Computed values

We ran RPBE on Tl₃AsSe₂S (space group Cm) and found that its mean electron effective mass is 0.32 electron masses.
We ran DFT (PBE) on a (100)-oriented surface of TiNbGe₂Si₂ (space group C2) (4.3 Å thick film) and found that its calculated band gap is 0.0 eV.
When a (100)-oriented surface of Cu₂Sb (space group P4/nmm) (10.1 Å thick film) is calculated with r2SCAN meta-GGA, the work function is 4.6 eV.
We ran WC on Hg on the Na site (HgNa) in NaI (space group I4/mmm) (doped at 1 in 16, biaxially strained by -1.2% in the (001) plane) and found that its substitution energy is 2.8 eV.